DFT results

rutile TiO2 in P42/mnm, (100) surface, 13.9 Å film by HSE06 → electron affinity 4.93 eV; vs experiment: TiO2 (rutile, P42/mnm): electron affinity = 4 eV (single crystal, vacuum-reduced n-type, derived using Au work function 4.9 eV, Au Schottky barrier height)
(110)-oriented rutile GeO₂ surface in P4₂/mnm, 6.3 Å thick layer by revPBE+D3 (remark: doubtful: it includes the strain energy of another functional's geometry) → surface energy per unit area 0.92 J/m^2